Computed values

r2SCAN meta-GGA predicts that substitutional tellurium on the bismuth site (site 1 of 2) in Bi4 Se7 Si1 [No. 164] (substituted fraction x = 1/12) (remark: doubtful: it includes the strain energy of another functional's geometry) has a substitution energy E_sub of 1.69 eV. DFT (PBEsol) predicts that a neutral vacant nickel site in Ag1 La1 Ni1 Si2 [No. 129] (30-atom supercell, elemental reference states) has an E_form of 2.45 eV. r2SCAN+D3(BJ)+SOC gives Ga1 In2 Se2 Te1 [No. 8] a calculated electronic band gap of 0.86 eV. LDA (VWN) gives Ag1 Co3 Pd2 Sb6 [No. 148] a density of states N(E) averaged over approximately E_F ± 0.4 eV of 0.654 states/eV per atom. r2SCAN+D3(BJ) gives substitutional hafnium on the lutetium site in β-Lu2Si2O7 (substituted fraction x = 1/6) a substitution energy E_sub of 2.81 eV. HSE06 hybrid DFT gives substitutional zinc on the calcium site in Ca1 Cl6 Li2 Mg1 [No. 146] (substituted fraction x = 1/4) a calculated widest band gap in the vicinity of the Fermi level of 5.901 eV and a calculated HOMO-LUMO gap of 5.901 eV. HSE06 hybrid DFT gives Zn substituting for Ga in Y2GaSi2 [P4/mbm] (1 in 6) a substitution energy E_sub of -0.03 eV. r2SCAN meta-GGA gives Mg5 Zr4 [No. 139] a density of states N(E) averaged over approximately E_F ± 0.4 eV of 0.741 states/eV per atom, a G_VRH of 34.96 GPa, an E_Hill of 88.10 GPa, a C11 of 115.3 GPa, a C12 of 12.38 GPa and a C13 of 54.11 GPa. r2SCAN+rVV10 predicts that the (010) surface of Ba1 Cl2 O6 [No. 43] (10.0 Å thick layer) has a CBM depth below vacuum of 1.48 eV. PET-OMAD-S (machine-learned potential) predicts that a neutral Nb vacancy (6-fold site) in a sheet of Nb2CSSe (35-atom cell, from the pure elements) has an E_form of 5.81 eV. HSE06 hybrid DFT predicts that Cu2 Ga3 Ni1 Sc2 Zr1 [No. 38] has a density of states N(E) averaged over approximately E_F ± 0.4 eV of 0.366 states/eV per atom. HISS+SOC predicts that the (100) surface of Ir1 Si2 Y2 [No. 127] (12.9 Å thick layer) has a workfunction of 3.45 eV.